{"compound": "ZrCrN2", "space_group": "P4/mmm", "system": "on the lattice of ZrTiN2", "method": "r2SCAN", "density of states within about 0.2 eV of the Fermi level [states/eV per atom]": 0.322, "mean Fermi velocity [10⁵ m/s]": 5.885, "spin polarisation near the Fermi level [%]": 41.91, "largest spin moment on one atom [μB]": 3.111}
{"compound": "GaInNSb", "space_group": "#156", "system": "+1% biaxial strain in the (0001) plane", "method": "PBEsol", "density of states within about 0.2 eV of the Fermi level [states/eV per atom]": 0.201, "energy relative to the unstrained cell [meV/atom]": 1.638, "mean in-plane stress, positive in tension [GPa]": 1.317}
{"compound": "Co2Mn2N", "space_group": "#65", "system": "+4.5% shear strain between [010] and [100]", "method": "PBEsol", "density of states within about 0.2 eV of the Fermi level [states/eV per atom]": 0.733, "spin polarisation near the Fermi level [%]": 37.97, "largest spin moment on one atom [μB]": 2.064, "energy relative to the unstrained cell [meV/atom]": 5.939, "shear stress [GPa]": 4.252}
{"compound": "hcp Ru", "space_group": "P63/mmc", "method": "PBEsol", "density of states within about 0.2 eV of the Fermi level [states/eV per atom]": 0.782, "mean Fermi velocity [10⁵ m/s]": 6.657, "energy relative to the fcc structure [meV/atom]": -116.3}